## bare β-Si3N4(10-10), surface Si atom (bonded to H and 3 N; 0.5 Å above the adsorbate-free surface's top heavy atom) beside reacted SiH4 (split into SiH3 (on N) and H (on Si)), coverage 0.76 per nm²
r²SCAN on r²SCAN+rVV10 geometries results
remark: other products may be lower
Bader charge on Si in the ground state: 3.00 e
Si Bader charge (core-hole state, incl. hole charge): 2.78 e